Simulation summary

We ran LDA on PdLiPt3 (P2/m) (remark: doubtful: it includes the strain energy of another functional's geometry) and found that its mixing energy relative to Pt3Pd2 and Pt3Li2 in the R-3m structure is -65.05 meV/atom.